Formula; Symmetry; Case; Method; Remark; top zone-centre optical mode [1/cm]
radium calcium selenide RaCaSe2; No. 166; -; r²SCAN; without LO-TO splitting; 199
intermetallic Fe2Co3Pd; No. 99; on the lattice of Fe2Co3Ni; GGA-PBEsol; without LO-TO splitting; 345